Task: estimate the PBEsol result for Mg24Zn7TiS32 [Pm-3m] (remark: the magnetic order is undecided).
Answer: magnetization M 0.0 μB per atom